Computed values

TASK run on Ga dangling bond (backed by three N) with added SH near the interface of Al2O3 on Al0.25Ga0.75N(0001), 0.8 Å into the Al0.25Ga0.75N from interface 1, the Ga face, (0001), of Al0.25Ga0.75N against Al2O3 (remark: one site in one model; shallow levels aren't counted; a lower structure may be missing; the passivant also bonds to other atoms; the passivant doesn't stay bonded at the defect; the defect moves or rebonds away from this site; a nearby site is lower; a lower state of another sort isn't counted; its depth differs with its charge) finished: stable charge with the Fermi level at the VBM of Al0.25Ga0.75N = 1 e, stable charge with the Fermi level at the CBM of Al0.25Ga0.75N = 0.00 e